## TaN (space group P-6m2), S trapped at a vacancy of Ta, S next to 2 N, including the vacancy's formation, S taken from S2 gas, removed Ta referred to the pure element
RPBE on rescaled r²SCAN geometries results
remark: not checked against measurements
heat of solution without zero-point correction: 5.43 eV
E_sol incl. r2SCAN ZPE: 5.46 eV

## w-AlN, Li_{Al}-Hᵢ, charge 0, spin 1/2, about Cs symmetry, nucleus: Al with 4 N at 1.88 to 1.90 Å, 4.63 Å from the atom with the most spin, mean of 2 alike
DD-PBE0 on HSE06 geometries results
remark: the isotropic part lacks core polarization
isotropic hyperfine parameter a for ²⁷Al: -0.03 MHz
²⁷Al dipolar hyperfine coupling b (A∥ = a_iso + 2b): 1.22 MHz

## amorphous Hf2Si2O5N2, one H2 molecule, at one cell's lowest site, centred 2.54 Å from the nearest atom of the undisturbed glass, closest contact H to N 2.41 Å
r²SCAN+rVV10 results
remark: not checked against measurements; a learned potential made the glass
E(host + dissolved gas) − E(host) − E(free gas): -0.11 eV
vibrational zero-point contribution to the solution energy E_sol: 0.12 eV

## monoclinic (P21/c) Hf₀.₅Zr₀.₅O₂ with La on 6.25% of cation sites and Cl on 3.12% of anion sites, fully relaxed, single Hf₁₅Zr₁₅La₂O₆₂Cl₂ SQS
r²SCAN+rVV10 results
beta angle of the monoclinic unit cell: 98.5 °
V per cation: 35.61 Å3

## amorphous In-Ga-Zn oxide (In:Ga:Zn = 10:1:1), O atom (bonded to 2 In and 1 Zn; to 3 In and 1 Zn without the defect; 1.77 Å from the defect) at interstitial H (charge +1; as a hydroxyl; nearest metals Ga at 2.4 Å, In at 2.6 Å, In at 2.8 Å, In at 2.9 Å and Zn at 3.2 Å)
HSE06 on r²SCAN geometries results
remark: such values missed their lab check; a learned potential made the glass; includes a lasting rearrangement of the glass
electric quadrupole coupling constant C_Q of the O-17 nucleus: 3.65 MHz

## unsupported 3-cation-layer (001) slab cleaved from ferroelectric o-ZrO₂ (Pca21), polar axis along c, clean surfaces
r²SCAN+rVV10 results
remark: not checked against measurements; includes the effect of the field from its faces' net charge; it may have no barrier to the lower form; only metastable
surface excess stress per side of the slab, parallel to the 5.06 Å cell axis (negative if compressive): 0.72 N/m
surface excess stress per side of the slab, at right angles to the 5.06 Å cell axis (negative if compressive): -2.77 N/m
excess shear stress abs(σ12) per slab surface (axis 1 along the 5.06 Å lattice vector): 0.01 N/m

## hydroxylated β-Ga₂O₃(010) at a terminal OH coverage of 5.8 nm⁻² and a bridging OH coverage of 5.8 nm⁻², O atom (in HO2; bonded to O, and to Ga of the surface; accepting an H bond from O) of the adsorbed product of the step OH* + H2O2 → OOH* + H2O, 0.73 nm⁻² coverage
r²SCAN ΔSCF on r²SCAN+rVV10 geometries results
remark: its lab check passed, but had no case like this; the product may have lower forms
O 1s XPS shift due to initial-state effects, measured from the substrate's own peak: 0.99 eV

## HfO2 (space group Pca21), Si on Hf's site next to Sr on Hf's site, charge -2, C1 symmetry, local vibrational mode: the highest of 3
HSE06 at r²SCAN's lattice results
remark: its lab check passed, but had no case like this
ν_harm: 891 cm-1

## Al at the coincidence interface of Cu(111) with O-terminated α-Al2O3(0001), substituting on the most compressed Cu site, one solute atom per 0.72 nm², matched at 13:4 surface cells, rotated by 13.9°, Al2O3 strained by -4.2% and -4.2%
DFT (r2SCAN) results
remark: not checked against measurements; an idealized interface, with no sites tried inside the Al2O3; a lower, rearranged form isn't counted; it has slipped into the other material's first layer; the host has moments that may be an artifact
solute binding energy relative to a substitutional site in bulk Cu, negative if bound: -3.74 eV

## initially clean Mo(100) with 10.1 F atoms added per nm², recoil ejection of F from the surface, momentum imparted along the outward normal to the topmost atom, F, held to the surface by 2 F-Mo bonds, 0.79 nm² surface cell at 0 K
RPBE on r²SCAN geometries results
remark: the same calculation in r2SCAN missed its lab check on differences between elements' cohesive energies
unrelaxed binding energy of F (cost of removal as a neutral atom, all atoms fixed): 5.00 eV

## lone Ru adatom on the Ge-alloyed Ta(110) surface, with Ge in 25% of top-layer sites
RPBE results
remark: not checked against measurements; a lower route may have been missed; the clean slab's structure differs between functionals; the added element's arrangement is assumed
activation energy for adatom exchange with a surface atom: 0.426 eV

## orthorhombic RhSi (space group Pnma, #62), magnesium impurity atoms dissolved, rich limits from the elemental reference phases or the onset of spontaneous vacancy formation, neglecting secondary compound phases
DFT (r2SCAN) results
remark: this method missed its lab check
Q (V_Si mechanism, equilibrium, Rh-rich, from the most stable site): 2.14 eV
equilibrium Ea for Si-vacancy-assisted diffusion from the ground-state site, Si-rich: 4.89 eV

## α-GaN, O_{N}-Hᵢ, μ_tot(q = +1) = 1 μB, μ_tot(q = 0) = 0 μB, q = 0 in a metastable atomic configuration
HSE06 + one-dimensional multiphonon theory results
remark: one charge is never the lowest (negative U); the pair isn't bound at some charges; near or past the s-wave limit, so it only shows fast capture; such values missed their lab check badly, and real capture can be far faster
electron capture cross-section σn at 300 K via direct multiphonon emission, defect charge q = +1 before capture: 1e-13 cm²
electron capture cross-section σn at 450 K via direct multiphonon emission, defect charge q = +1 before capture: 1.4e-13 cm²
electron capture coefficient Cn at 300 K by direct multiphonon capture, initial charge state +1: 2.6e-06 cm³/s
thermal activation energy of σn near 300 K, electron capture at q = +1: 0.02 eV

## α-GeSe, point defect Niᵢ
DD-RSH-CAM results
remark: a lower state may be missing; less sure for a partly filled d or f shell; a charge may not be stable; this method missed its lab check
E_CBM - E(2+/+): 0.19 eV
E_CBM - E(+/0): 0.17 eV

## rutile (O₂Ti), point defect Ni_{Ti}, charge +1, spin 1/2, about C1 symmetry, nucleus: Ni with 6 O at 1.85 to 1.89 Å, part of the defect, 1.85 Å from the atom with the most spin
DD-PBE0 on HSE06 geometries results
remark: not checked against measurements; this charge is never the stable one; the ground state is unsure
nuclear quadrupole coupling constant e²qQ/h of ⁶¹Ni: -6.38 MHz

## Al(111) (clean surface), F atom (in F3S, which has no bond to the surface; bonded to S; F-S 1.68 Å) of reacted SF6 (split into F3S (with no bond to the surface) and 3 × F (on Al)), 0.91 nm⁻² coverage
RPBE ΔSCF on r²SCAN+rVV10 geometries results
remark: not checked against measurements; other products may be lower; a charge-transfer final state, so the main line may lie higher
F 1s BE shift (after adding the work function of the surface without adsorbates, reference: F attached to S in SF₆ vapor): -6.53 eV

## HCOOH on C₂H₅-precovered Ru(101̄5) (5.9 C₂H₅/nm²), slab cell with a surface area of 1.35 nm²
rev-vdW-DF2 results
remark: this method missed its lab check on clean surfaces; the layer rearranges into a higher form than its reference, and a lower one may exist; an adsorbed state may be short-lived; the layer has a lower arrangement that the search missed; the search may have missed a lower arrangement of the layer
ΔE_ads relative to the clean surface (positive = weaker adsorption): 0.83 eV

## diamond cubic Si (space group Fd-3m), Au on Si's site next to In on Si's site, charge 0, spin 1, about C3v symmetry, nucleus: Si with 4 Si at 2.35 to 2.36 Å, 7.73 Å from the atom with the most spin, mean of 6 alike
DD-PBE0 on HSE06 geometries results
remark: the ground state is unsure
net spin within the atom's Voronoi cell: 0.013 electrons

## polar Pca2₁ Hf₀.₅Zr₀.₅O₂ with cation-site Al and anion-site H fractions of 6.25% and 3.12% respectively, zero pressure, single Hf₁₅Zr₁₅Al₂O₆₂H₂ SQS realization, uniform (no nucleation or domain walls) switching via Pbcm with through-plane O displacement past the cations
r²SCAN+rVV10 results
mean distance moved by the anions relative to the cations: 0.767 Å
anion effective charge Z_eff averaged over its displacement: -1.99 e

## 3-atom Zn cluster on the bare, p(2×2)-reconstructed Ge(100) surface with buckled dimers, no reaction with the surface
r²SCAN+rVV10 results
remark: this method missed its lab check; may include a change of the surface itself
E(heaped or upright) − E(flat-lying): 0.79 eV

## amorphous In-Zn oxide (In:Zn = 1:1), O atom (bonded to 3 In and 1 Zn; 3.31 Å from the defect) at an O vacancy holding two H (charge 0; as two H on metals; the missing O was bonded to 2 In and 2 Zn; nearest metals Zn at 2.0 Å, In at 2.1 Å, Zn at 2.5 Å, In at 2.7 Å and In at 3.4 Å)
LAK on r²SCAN geometries results
remark: such values missed their lab check; a learned potential made the glass; the structure isn't a minimum in HSE06
electric quadrupole coupling constant C_Q of the O-17 nucleus: -1.89 MHz

## (0001) surface of α-quartz (SiO₂) with 9.7 geminal silanol groups per nm², C atom (in C2H6In; bonded to 3 H and In; one of 2 alike) of the adsorbed product of the step O-H* + InMe3 → O-InMe2* + CH4, 0.70 nm⁻² coverage
PBEsol ΔSCF on r²SCAN+rVV10 geometries results
remark: its lab check passed, but had no case like this; the product may have lower forms
C 1s core-level binding energy (CLBE, from the surface's pre-adsorption vacuum level, aligned to one measured peak): 289.49 eV

## Sn(OH)₃-OSn(OH)₃ + HF₂⁻ + NH₄⁺ reaction (aqueous, Sn-O cleavage, SnO₂ cluster model), explicit solvation by 3 extra waters, 1 molar etchant in preassociated form, bond from metal to entering group formed first
ωB97M-V/SMD//B3LYP-D4 results
remark: this method missed its lab check; includes the metal's uptake of water; the metal may hold too few waters; forms with a further bridge, which can be much lower, were left out
electronic energy of the exit-channel complex relative to the separated-reactant asymptote: -208.1 kJ mol⁻¹

## Pbca HfO₂ with 3.12% Ca cation-site substitution, 1.56% compensating O-site vacancies and 3.12% uncompensated O-site vacancies, fully relaxed, single Hf₃₁CaO₆₁ SQS
r²SCAN+rVV10 results
remark: not checked against measurements
minimum pseudocubic lattice parameter: 4.991 Å
second-longest pseudocubic lattice parameter: 5.049 Å
longest pseudocubic lattice parameter: 5.219 Å